DFT results

Task: estimate the rev-vdW-DF2 result for the (11-20) surface of SrCu2Sn in P63/mmc (8.8 Å film).
Answer: DOS within ~0.2 eV of E_F 0.505 states/eV per atom

Task: estimate the r2SCAN+D3(BJ) result for the (100) Mg5Sb surface in Cmmm (11.1 Å slab).
Answer: DOS within ~0.2 eV of E_F 0.379 states/eV per atom